DFT results

Formula & Space group & Functional & Result \\
\hline
EuCuSF & P4/nmm & DFT (r2SCAN) & local magnetic moment on Eu 6.72 μB \\
La$_{4}$RuAu & C2/c, monoclinic & DFT (r2SCAN) & local magnetic moment on Ru 0.04 μB \\
CrFe$_{6}$Ge & P4/mmm, tetragonal & DFT (r2SCAN) & local magnetic moment on Cr -2.50 μB; local magnetic moment on Ge -0.07 μB \\
FeCoRuAl & F$\bar{4}$3m, cubic & DFT (r2SCAN) & local magnetic moment on Fe 3.05 μB; local magnetic moment on Co 1.54 μB; local magnetic moment on Ru 0.51 μB; local magnetic moment on Al -0.06 μB \\